Calculations on an added Pt atom in cobalt disilicide (CoSi2) in Fm-3m (kick-out configuration on an Co site) with RPBE (remark: not checked against measurements; a lower pair with a displaced host atom isn't counted; probably only metastable against splitting into two defects) yield a formation energy relative to that of Pt's most stable site (extreme Co-rich limit, where a native defect costs no energy) of 0.20 eV, a formation energy relative to that of Pt's most stable site (extreme Si-rich limit, where a native defect costs no energy) of 1.11 eV and a formation energy relative to that of Pt's most stable site (chemical potentials midway between their two extremes) of 0.65 eV.